Formula  Space group  Case  Functional  Remark  Result
CoCl₃  R-3  2D sheet, 3 layers  r2SCAN+rVV10  -  direction-averaged hole mass mh (harmonic mean) 3.053 m_e
Al₃InO₄  Amm2  -  HSE06  -  direction-averaged hole mass mh (harmonic mean) 0.914 m_e
InGa₂TeSe₂  Cm  -  LDA  -  direction-averaged hole mass mh (harmonic mean) 0.142 m_e
Zn₂AlGa₃Se₈  R-3m  -  HSE06  -  direction-averaged hole mass mh (harmonic mean) 0.561 m_e; ΔE_mix vs. Fd-3m ZnGa₂Se₄ and Fd-3m ZnAl₂Se₄ 0.920 meV/atom
CsRbCd2P2  C2/m  -  PBEsol  doubtful: the gap is so narrow that the bands may be inverted  direction-averaged hole mass mh (harmonic mean) 0.077 m_e
BaSr2Bi2  P-3m1  -  PBEsol  -  direction-averaged hole mass mh (harmonic mean) 0.148 m_e; VRH shear modulus G 12.92 GPa; VRH-averaged elastic modulus E 33.31 GPa; elastic stiffness constant C11 51.94 GPa; elastic stiffness constant C12 20.80 GPa; elastic stiffness constant C13 22.21 GPa
Sr2InGaO5  Ima2  -  PBEsol  doubtful  direction-averaged hole mass mh (harmonic mean) 0.708 m_e
Cd₃Zn₂S₃Te₂  Cm  -  r2SCAN  doubtful  direction-averaged hole mass mh (harmonic mean) 0.311 m_e
Sr₂SnTe₃  C2/c  -  SOGGA  -  direction-averaged hole mass mh (harmonic mean) 0.588 m_e
Ac₄O₄BrCl₃  I4mm  -  HLE17  doubtful  direction-averaged hole mass mh (harmonic mean) 2.508 m_e
CoTeI  P2₁/m  -  LDA  doubtful: the gap is so narrow that the bands may be inverted  direction-averaged hole mass mh (harmonic mean) 1.193 m_e
In3Al3SeSTe4  Cm  -  OFR2  doubtful  direction-averaged hole mass mh (harmonic mean) 0.728 m_e